r2SCAN predicts that TiGeO4 (C2/m) has a lattice parameter a of 10.05 angstrom, a cell parameter along the b axis of 3.772 angstrom, a lattice constant c of 7.473 angstrom, a density of 4.666 g/cm^3, a ⟨d_NN⟩ of 1.897 angstrom and a β angle of the conventional unit cell of 112.1 deg.